* Cd1 Ga1 S1 Sb1 (#160), (11-20) in-plane biaxial strain of +3%, no out-of-plane cell relaxation: PBEsol calculated energy gap 0.00 eV